Calculated properties

Task: estimate the SevenNet-0 (machine-learned potential) result for ScCuF6 in R-3m.
Answer: E_f -2.24 eV/atom